DFT results

- ThPt2Si2 [P4/nmm, tetragonal], -2% biaxial strain parallel to (001): SCAN DOS within ~0.2 eV of E_F 0.340 states/eV per atom